| compound | space group | case | method | result |
|---|---|---|---|---|
| trigonal NaGaSbH | P3m1 | - | r²SCAN | lattice parameter a 4.248 Å; unit cell dimension c 5.521 Å; ρ$_{calc}$ 4.147 g/cm3; mean nearest-neighbor separation 2.107 Å |
| orthorhombic In$_{3}$AlP$_{3}$As | Amm2 | under biaxial strain of +2.4% in the (010) plane | r²SCAN | lattice parameter a 4.239 Å; b-axis lattice constant 8.137 Å; unit cell dimension c 11.97 Å; ρ$_{calc}$ 4.337 g/cm3; mean nearest-neighbor separation 2.493 Å; shortest Al–neighbor distance in the first coordination shell 2.402 Å |